[BEEF-vdW] TaMoW2B2 (Cmmm) (remark: doubtful: it includes the strain energy of another functional's geometry): formation energy referenced to the P4/mbm phases of TaWB and MoWB = -8.236 meV/atom
[HSE12s+SOC] Ta3MoW4B4 (Amm2) (remark: doubtful: it includes the strain energy of another functional's geometry): formation energy referenced to the P4/mbm phases of TaWB and MoWB = -10.69 meV/atom